| formula | space group | functional | remark | result |
|---|---|---|---|---|
| In2NiCu3Au2 | Amm2, No. 38 | HSE | - | D(E) averaged from about 0.2 eV below to about 0.2 eV above EF 0.252 states/eV per atom |
| Ga2Ni | P4/mmm, No. 123 | HSE | - | D(E) averaged from about 0.2 eV below to about 0.2 eV above EF 0.337 states/eV per atom; Fermi velocity averaged over the Fermi surface 9.736 10⁵ m/s |
| NiPt4RuSi4 | Amm2, No. 38 | BEEF-vdW | doubtful | D(E) averaged from about 0.2 eV below to about 0.2 eV above EF 0.419 states/eV per atom |
| V3Hf3GeSi2 | P-62m | GGA-PBEsol | - | D(E) averaged from about 0.2 eV below to about 0.2 eV above EF 0.721 states/eV per atom |